First-principles data

With LDA, we obtain for HfZn3 (No. 221) an elastic constant C44 of 86.24 GPa, a Poisson's ratio (Hill average) of 0.314, a longitudinal speed of sound in a polycrystal of 4.388 km/s, a transverse speed of sound in a polycrystal of 2.283 km/s and an elastic Debye temperature of 307.7 K. Calculations on Mg4PtAgGe2 (No. 187) with PET-OMat-S (machine-learned potential) yield an elastic constant C44 of 28.66 GPa, a Poisson's ratio (Hill average) of 0.325, a longitudinal speed of sound in a polycrystal of 4.210 km/s, a transverse speed of sound in a polycrystal of 2.146 km/s and an elastic Debye temperature of 268.4 K. With PBEsol, we obtain for Ti2MoPd (No. 225) an elastic constant C44 of 71.42 GPa, a Poisson's ratio (Hill average) of 0.311, a longitudinal speed of sound in a polycrystal of 6.011 km/s, a transverse speed of sound in a polycrystal of 3.145 km/s and an elastic Debye temperature of 424.8 K. Calculations on LiBaAs (No. 194) with PET-OMat-S (machine-learned potential) yield an elastic constant C44 of 28.46 GPa, a Poisson's ratio (Hill average) of 0.203, a longitudinal speed of sound in a polycrystal of 4.021 km/s, a transverse speed of sound in a polycrystal of 2.455 km/s and an elastic Debye temperature of 266.9 K. Calculations on BaSrAg2As2 (No. 164) with PET-OMAD-S (machine-learned potential) yield an elastic constant C44 of 28.78 GPa, a Poisson's ratio (Hill average) of 0.245, a longitudinal speed of sound in a polycrystal of 3.805 km/s, a transverse speed of sound in a polycrystal of 2.211 km/s and an elastic Debye temperature of 248.3 K. Calculations on ZnZr3 (No. 187) with HSE06 yield an elastic constant C44 of -14.53 GPa. With SevenNet-0 (machine-learned potential), we obtain for Zr4Ag3In (No. 123) an elastic constant C44 of 51.11 GPa, a Poisson's ratio (Hill average) of 0.390, a longitudinal speed of sound in a polycrystal of 4.161 km/s, a transverse speed of sound in a polycrystal of 1.766 km/s and an elastic Debye temperature of 216.5 K. Calculations on ordered In0.8Ga0.2N (No. 166) with PET-MAD-S 1.6 (machine-learned potential) yield an elastic constant C44 of 95.91 GPa, a Poisson's ratio (Hill average) of 0.301, a longitudinal speed of sound in a polycrystal of 6.157 km/s, a transverse speed of sound in a polycrystal of 3.287 km/s and an elastic Debye temperature of 478.1 K. With Stillinger-Weber (force field), we obtain for Cd2Zn3S4Se (No. 160) an elastic constant C44 of 31.37 GPa, a Poisson's ratio (Hill average) of 0.298, a longitudinal speed of sound in a polycrystal of 5.203 km/s, a transverse speed of sound in a polycrystal of 2.791 km/s and an elastic Debye temperature of 329.8 K. Calculations on ilmenite-type cadmium metastannate with r2SCAN yield an elastic constant C44 of 35.62 GPa, a Poisson's ratio (Hill average) of 0.352, a longitudinal speed of sound in a polycrystal of 5.566 km/s, a transverse speed of sound in a polycrystal of 2.658 km/s and an elastic Debye temperature of 377.4 K. Measurements on CdSnO3 (perovskite structure, Pnma) find a longitudinal speed of sound of 6.33 km/s (polycrystal) and a transverse speed of sound of 3.38 km/s (polycrystal). Calculations on PtAlSn (No. 216) with PBEsol yield an elastic constant C44 of 38.66 GPa, a Poisson's ratio (Hill average) of 0.369, a longitudinal speed of sound in a polycrystal of 4.232 km/s, a transverse speed of sound in a polycrystal of 1.926 km/s and an elastic Debye temperature of 240.4 K. With MACE-MPA-0 (machine-learned potential), we obtain for ordered Ga0.4In0.6N (No. 160) an elastic constant C44 of 46.61 GPa, a Poisson's ratio (Hill average) of 0.303, a Vickers hardness (empirical estimate) of 8.228 GPa, a longitudinal speed of sound in a polycrystal of 5.487 km/s, a transverse speed of sound in a polycrystal of 2.916 km/s and an elastic Debye temperature of 399.2 K.